Calculated properties

r2SCAN gives V_O defect in the interface region of a-La2O3 on a-SiO2 (d = 4.6 Å from interface 2 into a-SiO2, local coordination 2 × Si) (remark: one site in one model; the defect moves or rebonds away from this site; not converged with the cell's size; an unsure charge correction; the same calculation in HSE06 missed its lab check) a transition level above valence band of amorphous La2O3 (+2/0) of 2.76 eV.